wurtzite AlN, N_i–Ga_Al center, charge +1, spin 1, about Cs symmetry, nucleus: N with 1 N at 1.27 Å and 2 Al at 1.88 Å, part of the defect, 1.27 Å from the atom with the most spin by r2SCAN on HSE06 geometries (remark: in a test radical the isotropic part was over 25% off the all-electron value) -> isotropic part of the nitrogen-14 hyperfine tensor 20.1 MHz, ¹⁴N anisotropic hyperfine constant b (A∥ = a + 2b) 12.1 MHz
wurtzite GaN (space group P63mc, No. 186), Mg_Ga–As_N center, charge 0, spin 1/2, about C3v symmetry, nucleus: N with 4 Ga at 1.94 to 1.96 Å, 3.32 Å from the atom with the most spin, mean of 3 alike by PBEsol on HSE06 geometries -> isotropic part of the nitrogen-14 hyperfine tensor 4.89 MHz, ¹⁴N anisotropic hyperfine constant b (A∥ = a + 2b) 2.41 MHz, C_Q(¹⁴N) 0.41 MHz, integrated spin magnetization in the atom's Voronoi volume 0.047 electrons